Calculated properties

formula  symmetry  system  functional  theoretical E_g [eV]
PbSn2Te3  P-3m1  -  evGW@r2SCAN  0.5
HfTiAsSb  P63mc  -  HSE12  0.0
Cs2N3Cl  P4/mbm  -  HSE06  5.2
Cd2PbSe2Te  P3m1  -  HSEsol  1.3
Sn3HgSTe3  R3m  -  HSEsol  0.0
TaPt3Se8  C2/m  uniaxially strained by +1.6% along [001]  rMS-RPBEl  0.0
Mg4Sn3  Immm  +5.4% shear deformation between [100] and [010]  HSE06  0.0
SnTeS4  P-1  -0.5% (100) biaxial strain  GW (G0W0 from r2SCAN)  1.5